{"formula": "α-cristobalite SiO2(101) with 4.9 single silanols per nm²", "case": "etch step (*O)SiF3 + HF(g) + NH3(g) → *OH + NH3(g) + SiF4(g) (HF breaking the last Si-O back bond, with NH3 as the proton's relay; once the site has reacted with 2 HF), 1.63 nm² cell", "xc": "HSE06-D3(BJ)//r2SCAN+rVV10", "remark": "not checked against measurements; a proton is already shared or passed in the adsorbed state", "combined adsorption energy of the two reactant molecules before reaction (negative = exothermic) [eV]": -1.75}